DFT results

Compound  Space group  Case  Method  Remark  Result
hexagonal aluminum nitride  P63mc, #186  B4 structure, fully relaxed (pure) shear in the (10-11)[-12-10] system  r2SCAN  -  min. Al-N distance at max. stress (neighbors defined at zero strain) 1.85 Å; maximum Al–N bond length at peak stress (bonds as defined in the unstrained crystal) 1.96 Å
the gas-phase reaction TiEt(NMe2)3 → TiH(NMe2)3 + C2H4  -  -  CCSD(T)//PBE0-D3(BJ)  not checked against measurements  heat of reaction at 298 K (ΔH, negative if exothermic) 116.4 kJ/mol
a-InGaZnO4 (low density, 4.75 g/cc)  -  O atom (bonded to 2 Ga and 1 Zn; 2.74 Å from the defect) at interstitial H (charge -1; as a hydroxyl; nearest metals Ga at 2.3 Å, In at 2.6 Å, Zn at 3.0 Å, Ga at 3.1 Å and In at 3.1 Å)  LAK on r²SCAN geometries  such values missed their lab check; a learned potential made the glass; metals trap two of the electrons, and in HSE06 such forms are almost never as stable as charge +1  NQCC C_Q for ¹⁷O 4.69 MHz
orthorhombic silicon carbodiimide nitride  Aea2, #41  point defect P_C  r²SCAN with HSE06 band edges + a polaron self-interaction correction  such peaks were too low in GaN; this method missed its lab check on levels  PL band maximum ħω_max for radiative capture of a CBM electron in charge state 0 2.05 eV
gaseous CFCl3⁺  -  doublet, in loosely held pieces, cation of: trichlorofluoromethane  ωB97X-D3(BJ)  -  lowest Hirshfeld spin population on a single Cl atom 0.00; maximum Hirshfeld spin population on a single Cl atom 1
indium zinc oxide (amorphous, 5 In per 1 Zn)  -  H atom (of a hydroxyl; nearest O at 0.991 and 1.77 Å; its O has In at 2.19 Å (which has 6 O), Zn at 2.24 Å (4 O), In at 2.27 Å (6 O)) at interstitial H (charge -1; as a hydroxyl; nearest metals Zn at 2.1 Å, In at 2.5 Å, In at 2.5 Å, In at 2.6 Å and In at 3.2 Å)  LAK on r²SCAN geometries  such values missed their lab check, which had only other elements; a learned potential made the glass; it may ionize in a larger cell; metals trap two of the electrons, and in HSE06 such forms are almost never as stable as charge +1  ²H C_Q 0.215 MHz; asymmetry η_Q of the quadrupole coupling tensor 0.06
amorphous Ta2O5 surface bearing 4.7 OH groups per nm²  -  reaction HfCp(OMe)3 → Hf(C5H5)(OMe)2* + OMe* (HfCp(OMe)3 = (cyclopentadienyl)trimethoxohafnium), cell footprint 1.27 nm²  rev-vdW-DF2//r²SCAN+rVV10  r2SCAN+rVV10 missed its lab check on barriers; crowded by its periodic images; includes a rearrangement of the surface; one patch of a glass that a learned potential made; the saddle may be that of another motion; the slab has a lower form  E_a from the adsorbed state 0.44 eV
H atom loss from gas-phase AlHFCl⁻ to give AlFCl⁻  -  -  ωB97M-V//ωB97X-D3(BJ)  not checked against measurements  E_diss at 0 K 1.99 eV
gas-phase dissociation NbCl4(SMe) → NbCl4 + SMe  -  -  PBE0-D3(BJ)//ωB97X-D3(BJ)  not checked against measurements  0 K bond dissociation energy 2.06 eV
an adlayer of atomic O on Si-terminated NbSi2(10-12)  -  1.53 nm² cell  optB88-vdW//rev-vdW-DF2  not checked against measurements; the surface itself rearranges; may be far too high, as forms that rebuild the surface were set aside  average formation energy per adsorbate at a coverage of 18.2 nm⁻², relative to gas-phase O2 -3.77 eV; average formation energy per adsorbate at a coverage of 20.9 nm⁻², relative to gas-phase O2 -3.70 eV
the reaction CH2NH2* → CHNH2* + H* on Hf/N-terminated HfN(100)  -  -  harmonic transition-state theory on r²SCAN+rVV10//rev-vdW-DF2  the same calculation in rev-vdW-DF2 missed its lab check on barriers; the program warned about an electronic state  log10 of the forward rate constant in s⁻¹ at 200 °C -2.6; log10 of the forward rate constant in s⁻¹ at 300 °C 0.3; log10 of the forward rate constant in s⁻¹ at 400 °C 2.3; 300 °C reverse rate constant per site at unit coverages, log10(k/s⁻¹) 6.9
loss of one F atom from adsorbed Ti(NH)F4 to the N/Ti-terminated TiN(100) surface, leaving Ti(NH)F3* and F*  -  -  RPBE//rev-vdW-DF2  this method puts whole depositions too far uphill  reaction energy for separately adsorbed reactants and products 0.04 eV
a-InGaZnO (In:Ga:Zn = 2:1:2)  -  O atom (neighbours Zn at 1.97 Å (which has 4 O), Zn at 2.04 Å (5 O), In at 2.11 Å (5 O), In at 2.18 Å (6 O)), quenched, defect-free, sample ID 4, 1 eV broadening applied, energy calibrant: measured ZnO peak  r²SCAN with half a core hole  such values missed their lab check; a learned potential made the glass  photon energy at which the O K-edge absorption cross section first reaches 0.25 Mb 531.97 eV; spectral centroid E_c of the oxygen K-edge absorption in the range 528 to 548 eV 538.76 eV; location of the 1st of 2 maxima in the O K-edge absorption cross-section 534.5 eV; energy of the 2nd of 2 peaks in the O K-edge XANES 538.2 eV
4H-SiC  P63mc  S migration by the vacancy mechanism, path: the lowest for long-range travel within one plane, on Si's site, paired with a vacancy of Si, charge -2  r2SCAN  a rival form or path lies close; not checked against measurements  ΔV_m (> 0 if the migration barrier rises under compression) 1.1 Å³; strain derivative of the migration barrier for biaxial strain in the (001) plane (tensile positive) -60 meV/%; lowest (signed) strain coefficient of the migration energy among orientations, under uniaxial tension along [100] -77 meV/%; upper limit over orientations of the slope of hopping barrier versus tensile strain, uniaxial loading along [100] 56 meV/%
diamond cubic silicon  Fd-3m, #227  point defect Mo_Si, charge -1, spin 1/2, about D2d symmetry, nucleus: Si with 4 Si at 2.35 to 2.36 Å, 5.94 Å from the atom with the most spin, mean of 4 alike  PBEsol on HSE06 geometries  the isotropic part lacks core polarization  isotropic part of the ²⁹Si hyperfine tensor -1.77 MHz; anisotropic part b of the silicon-29 hyperfine interaction (where A∥ = a + 2b) -0.54 MHz
cubic nickel monoaluminide  Pm-3m, #221  one P atom captured by the Al monovacancy, P coordinated by 8 Ni and 6 Al  r2SCAN  -  closest P-Ni contact 2.35 Å; closest P-Al contact 2.93 Å; off-centre distance of phosphorus from the closest ideal aluminum site (vacated) 0.00 Å
gas-phase reaction Mo(OEt)5 → MoH(OEt)4 + MeCHO  -  -  PBE0-D3(BJ)  -  absolute value of the TS imaginary frequency 124 cm⁻¹; r‡(C···H), breaking 2.029 Å; r‡(Mo···O), breaking 2.511 Å; Mo···H separation in the TS structure for the nascent bond 1.739 Å
bare W(110) surface  -  reaction MoOCl4 → MoOCl3* + Cl* at a full inhibitor layer of butylphosphonic acid (bound by BuPO3H2 → PC4H10O3* + ½ H2; 5.4 per nm²), cell footprint 1.48 nm²  optB88-vdW//r²SCAN+rVV10  not checked against measurements; the inhibitors move aside, over an unknown barrier; the top may be a constrained point on the way into the layer  energy of the transition state with respect to the separated reactants -0.69 eV
a-InGaZnO (In:Ga:Zn = 4:1:1)  -  O atom (neighbours Ga at 1.82 Å (which has 4 O), Zn at 2.07 Å (5 O), In at 2.10 Å (6 O); 2.65 Å from the defect) at interstitial H (charge -1; as H on metal; nearest metals In at 1.7 Å, In at 2.1 Å, In at 3.1 Å, Ga at 3.2 Å and Ga at 3.4 Å)  HSE06 ΔSCF on r²SCAN geometries  not checked against measurements; a learned potential made the glass; usually not the lowest form at this charge; without the cell's charged background, about 0.2 eV higher per unit of positive charge  XPS chemical shift ΔE_b of the O 1s level relative to its mean in the defect-free film -0.21 eV
Ga0.75Sc0.25N (wurtzite), Al content 16.7% of cation sites  -  zero stress, one Ga28Sc12Al8N48 special quasirandom structure (SQS)  HSE06 on r²SCAN+rVV10 geometries  this method missed its lab check  calculated E_g (counting any defect levels) 3.97 eV
indium zinc oxide (amorphous, 1 In per 1 Zn)  -  O atom (neighbours Zn at 1.96 Å (which has 4 O), In at 2.04 Å (5 O), In at 2.14 Å (5 O); 3.66 Å from the defect) at an O vacancy holding two H (charge +1; as two H on metals; the missing O was bonded to 2 In and 1 Zn; nearest metals Zn at 1.8 Å, In at 2.1 Å, In at 2.2 Å, In at 3.2 Å and In at 3.4 Å)  LAK on r²SCAN geometries  a learned potential made the glass; the structure isn't a minimum in HSE06; this form is never the stable one in HSE06  ¹⁷O Fermi contact term -12.8 MHz; principal ¹⁷O hyperfine coupling constant of smallest magnitude -2.1 MHz; intermediate-magnitude principal component of the oxygen-17 hyperfine interaction -2.3 MHz; oxygen-17 principal hyperfine parameter A of largest magnitude -33.9 MHz
bixbyite scandium oxide  -  point defect La_Sc, at the 8a Wyckoff position with 6 O nearest neighbours, average distance 2.12 Å  r²SCAN with HSE06 band edges + a polaron self-interaction correction  such peaks were too low in GaN  PL band maximum ħω_max for radiative capture of a CBM electron in charge state +1 3.80 eV
a-InGaZnO (In:Ga:Zn = 2:2:1)  -  In atom (bonded to 6 O; 3.57 Å from the defect) at interstitial H (charge -1; as H on metal; nearest metals Zn at 1.6 Å, In at 2.0 Å, In at 3.3 Å, Ga at 3.4 Å and In at 3.6 Å)  r2SCAN  such values missed their lab check, which had only other elements; a learned potential made the glass; usually not the lowest form at this charge; includes a lasting rearrangement of the glass  quadrupole coupling constant C_Q of ¹¹⁵In 156 MHz; asymmetry η_Q of the quadrupole coupling tensor 0.89
the reaction CH3C(CH)CHC(CH)CH3* → CH3C(C)CHC(CH)CH3* + H* on Ru(10-15)  -  -  optB88-vdW//rev-vdW-DF2  not checked against measurements  reaction energy for separately adsorbed reactants and products -0.50 eV
cubic rhodium aluminide  Pm-3m, #221  cobalt on an aluminum site at an antiphase domain boundary lying on (110), 1/2[1-11] translation, with the structure then moved off ideal parallel to the fault plane  PBEsol on r²SCAN geometries  not checked against measurements  ΔE_seg (site adjacent to the fault plane, nearest position, negative = segregation favored) 0.201 eV; minimum segregation energy among sites near the fault, negative if attractive 0.195 eV
HfO2 in space group Pca2₁ (No. 29)  -  film orientation (101), biaxial strain -1%, domain state: single, tensor axes: 1 = long axis, 3 = P direction from the fluorite reference  PBEsol  not checked against measurements  elastic stiffness C44 95 GPa; elastic stiffness C55 98 GPa; elastic stiffness C66 141 GPa
amorphous Ga2O3  -  Ga atom (bonded to 4 O; 3.88 Å from the defect) at an O vacancy (charge 0; the missing O was bonded to 3 Ga; nearest metals Ga at 1.3 Å, Ga at 1.7 Å, Ga at 2.4 Å, Ga at 3.3 Å and Ga at 3.7 Å)  HSE06 on r²SCAN geometries  such values missed their lab check; a learned potential made the glass  ⁷¹Ga quadrupole coupling constant (C_Q) 22.0 MHz
IrAl  Pm-3m  free-standing 1.56 nm diameter [111] nanowire, 74 atoms per repeat, as Al37Ir37, 300 K, current along the wire, by projection on atomic spheres  r2SCAN  the k-mesh may miscount a channel  relative contribution of under-coordinated atoms to the ballistic conductance 69.0 %
H abstraction from adsorbed SiH2OC(CH3)(CHC(CH3)(O)), giving SiHOC(CH3)(CHC(CH3)(O))* + H*, on Co/Si-terminated CoSi2(110)  -  -  RPBE//rev-vdW-DF2  not checked against measurements  reaction energy for separately adsorbed reactants and products 0.16 eV
WCl5 on H-terminated Si0.5Ge0.5(100)-(2×1), with one H per dimer atom  -  undissociated, 0.82 molecules/nm²  r²SCAN+rVV10  not checked against measurements; one random arrangement of the alloy  adsorbate binding energy E_b (more negative = stronger binding) -0.88 eV
the reaction AlH3* + CuI* → AlH3I* + Cu* on Cu(111)  -  -  optB88-vdW//rev-vdW-DF2  this method puts whole depositions too far uphill; a bond is so stretched that an adsorbate may be little more than its pieces  reaction energy for separately adsorbed reactants and products 0.21 eV
amorphous silicon nitride with excess silicon and 13 at.% incorporated H (SiN:H, simulated as Si52N56H16)  -  reaction Si-N + NH3 → Si-NH2 + H-N of one molecule with one Si-N bond, at one 1.78 Å bond picked as typical, with the attacked Si bonded to 3 N and 1 Si, and the leaving N to 3 Si at angles of 116° and 122° to the bond  r²SCAN+rVV10  the glass is a bond-switching model; the attacked bond doesn't fully break  ZPE(TS) − ZPE(free gas) − ZPE(empty glass) 0.00 eV; ΔZPE of reaction (vs. free molecule + bare glass) 0.13 eV